When a (1 1 0) slab of Ti-Nb-W-Al compound TiNbWAl in P4mm (film thickness 11.5 Å) is calculated with LDA (remark: doubtful: it includes the strain energy of another functional's geometry), the γ$_{surf}$ is 2.51 J/m2.
We ran HSE06 on a Hg$_2$As$_3$Br(1 0 0) slab in C2/c (film thickness 8.0 Å) (remark: doubtful: it includes the strain energy of another functional's geometry) and found that its γ$_{surf}$ is 0.23 J/m2.